Calculated properties

| Crystal | Case | Functional | Remark | Molecular adsorption energy, E(surface + molecule) − E(surface) − E(molecule) [eV] |
|---|---|---|---|---|
| a-SiO$_{2}$ slab with 4.1 surface OH per nm² | tetrakis(dimethylamido)molybdenum adsorbed, 1.45 nm² surface unit cell | r2SCAN+rVV10 | not checked against measurements; one patch of a glass that a learned potential made; the slab has a lower form | -1.38 |
| a-HfO$_{2}$ slab with 6.7 surface OH per nm² | (cyclopentadienyl)tris(dimethylamido)hafnium adsorbed on a full inhibitor layer of aniline (bound by aniline + OH* → C6H6N* + H2O; 4.2 per nm²), 1.19 nm² surface unit cell | rev-vdW-DF2//r2SCAN+rVV10 | not checked against measurements; one patch of a glass that a learned potential made | -0.65 |
| amorphous Si$_{3}$N$_{4}$ with 4.3 NH$_{2}$ and 4.3 NH per 100 Å² of surface | dichlorobis(cyclopentadienyl)hafnium adsorbed, 1.16 nm² surface unit cell | optB88-vdW//r2SCAN+rVV10 | not checked against measurements; one patch of a glass that a learned potential made; the reference surface relaxed to a lower form; the slab has a lower form | -1.08 |
| W(110) (clean surface) | MoCl5 adsorbed on a full inhibitor layer of trimethoxy(propyl)silane (bound by Si(nPr)(OMe)3 → SiC5H13O2* + CH2O* + ½ H2; 2.0 per nm²), less one molecule per cell,, 1.48 nm² surface unit cell | optB88-vdW//r2SCAN+rVV10 | not checked against measurements; its electronic state is in doubt; the reference layer relaxed to a lower form | -6.22 |
| a-Al$_{2}$O$_{3}$ slab with 7.2 surface OH per nm² | (3-aminopropyl)triethoxysilane adsorbed, 1.11 nm² surface unit cell | r2SCAN+rVV10 | not checked against measurements; crowded by its periodic images; one patch of a glass that a learned potential made; the slab has a lower form | -2.31 |
| bare Mo(110) | bis(tert-butylimido)bis(dimethylamido)molybdenum adsorbed on a full inhibitor layer of butanal (bound by butanal → C4H7O* + ½ H2; 5.9 per nm²), less one molecule per cell,, 1.54 nm² cell | r2SCAN+rVV10 | not checked against measurements | -0.74 |
| bare (100) face of TiN | MoF6 adsorbed on a full inhibitor layer of butylphosphonic acid (bound by BuPO3H2 → PC4H10O3* + ½ H2; 5.6 per nm²), 1.78 nm² surface unit cell | r2SCAN+rVV10 | not checked against measurements; the adsorbed precursor is ionized, so this holds only at about one per cell | -1.21 |
| bare Co(0001) | tetrakis(dimethylamido)hafnium adsorbed on a full inhibitor layer of (dimethylamino)trimethylsilane (bound by SiMe3(NMe2) → SiC5H14N* + ½ H2; 2.0 per nm²), 1.47 nm² cell | rev-vdW-DF2//r2SCAN+rVV10 | not checked against measurements | -0.72 |
| bare Cu(111) | bis(cyclopentadienyl)dimethylhafnium adsorbed, 0.88 nm² cell | rev-vdW-DF2//r2SCAN+rVV10 | this method missed its lab check on desorption | -0.69 |
| a-TiO$_{2}$ slab with 4.1 surface OH per nm² | tricarbonyl(trimethylenemethane)ruthenium adsorbed on a full inhibitor layer of acetylacetone (enol) (bound by Hacac + OH* → C5H7O2* + H2O; 2.0 per nm²), less one molecule per cell,, 1.46 nm² surface unit cell | r2SCAN+rVV10 | not checked against measurements; one patch of a glass that a learned potential made | -0.79 |
| bare Ru(0001) | tricarbonyl(1,3-cyclohexadiene)ruthenium adsorbed on a full inhibitor layer of acetylacetone (enol) (bound by Hacac → C5H7O2* + ½ H2; 2.5 per nm²), 1.57 nm² cell | optB88-vdW//r2SCAN+rVV10 | not checked against measurements | -0.91 |
| amorphous Ta2O5 with 4.7 OH per nm² | MoF6 adsorbed, 1.27 nm² cell | rev-vdW-DF2//r2SCAN+rVV10 | not checked against measurements; includes a surface proton's move; one patch of a glass that a learned potential made; the slab has a lower form | -1.33 |